First-principles data

compound  space group  theory  remark  total magnetic moment per atom [μB/atom]
Bi2Zr3Te  Cmcm, No. 63  r2SCAN+rVV10  -  0.00
layered α-lithium aluminium oxide  -  r2SCAN+rVV10  -  0.00
CaCo15(CO3)16  R-3  r2SCAN+U  -  0.04
Sn8Mg8Sb15P  C2, No. 5  HSEsol  -  0.00
Be12Ta  I4/mmm, No. 139  r2SCAN  -  0.00
AuLa4Ge3  Pmm2, No. 25  r2SCAN  the magnetic order is undecided  0.07
Pd4Gd3Si4  Immm, No. 71  r2SCAN+rVV10  -  0.00
Hf4ScN4  I4/m, No. 87  r2SCAN  -  0.00
VRh4Pt4  I4/mmm  r2SCAN  -  0.00
SrAu2GeSe4  C2221  r2SCAN+rVV10  -  0.00
CdOsSc2  Fm-3m, No. 225  r2SCAN  -  0.00
NaNi3O5  Pnma  r2SCAN  -  0.00
BiNa3O4  P2/c, No. 13  r2SCAN+rVV10  -  0.00
DyNd6Se8  Fm-3m, No. 225  r2SCAN+rVV10  4f moments left out  0.00
Ag6GeO8S  I4_1/amd, No. 141  r2SCAN  -  0.00
VSn3Ti16O40  P1, No. 1  r2SCAN  -  0.00
GaY2Si  P2_1/m, No. 11  r2SCAN  the magnetic order is undecided  0.00
Zr4Ru7Ge6  Im-3m  r2SCAN  -  0.00
IrPrSb  Pnma, No. 62  r2SCAN  4f moments left out  0.00
Ga3Fe3Si2  P-1, No. 2  r2SCAN  -  0.00
NaSnHPO4F  P2_1/c, No. 14  r2SCAN+rVV10  -  0.00
ZrV47N24  Cm  r2SCAN  -  0.00
Zn2K4Cs2O5  C2/m, No. 12  r2SCAN  -  0.00
PrY3In4(AsO4)8  I-42m  B3LYP  4f moments left out  0.00